Calculated properties

Within GGA-PBEsol, Sc5InN6 (C2/m) (remark: without LO-TO splitting) is found to have a highest optical phonon frequency at Γ of 620 cm⁻¹.